When substitutional B on the Si site next to antisite C on the Si sublattice in 4H-silicon carbide (4H polytype, charge 0, spin 1/2, on the quasi-cubic site of Si and the quasi-cubic site of Si, about C1 symmetry, nucleus: Si with 4 C at 1.86 to 1.92 Å, 1.92 Å from the atom with the most spin) is calculated with DD-PBE0 on HSE06 geometries (remark: the isotropic part lacks core polarization), the ²⁹Si isotropic hyperfine coupling constant is 28.2 MHz and the anisotropic ²⁹Si hyperfine constant b (A∥ = a + 2b) is 1.28 MHz.